Simulation summary

MnF2 (space group Pbcn)
functional: r²SCAN+U
largest atom-resolved magnetic moment: 4.24 Bohr magnetons
saturation magnetisation μ_0M_s: 0.00 T
energetic preference for ferromagnetism over the lowest-lying alternative ordering: -18 meV per magnetic atom
measured: MnF2 (rutile, P42/mnm): ordered moment 5 μB (for Mn)

Zr2MnCo4Sn (space group I41/amd)
functional: PBE
largest atom-resolved magnetic moment: 3.38 Bohr magnetons
saturation magnetisation μ_0M_s: 0.69 T
absolute spin polarisation at the Fermi level: 93 %
energetic preference for ferromagnetism over the lowest-lying alternative ordering: 90 meV per magnetic atom

YScCu2Zn (space group P42/mnm)
functional: r2SCAN
largest atom-resolved magnetic moment: 0.05 Bohr magnetons
saturation magnetisation μ_0M_s: 0.03 T
absolute spin polarisation at the Fermi level: 0.0 %
energetic preference for ferromagnetism over the lowest-lying alternative ordering: 1 meV per magnetic atom

LiEuPSe4 (space group Ama2)
functional: r²SCAN+rVV10
largest atom-resolved magnetic moment: 6.83 Bohr magnetons
saturation magnetisation μ_0M_s: 0.00 T
energetic preference for ferromagnetism over the lowest-lying alternative ordering: -3 meV per magnetic atom